Simulation summary

Q: What does AM05 give for Sn₃CdZnO₈ in Cm (remark: doubtful: the cell and its end members may not have kept one structure)?
A: The formation energy referenced to the C2/m phases of Cd₂Sn₃O₈ and Zn₂Sn₃O₈ is 7.411 meV atom⁻¹.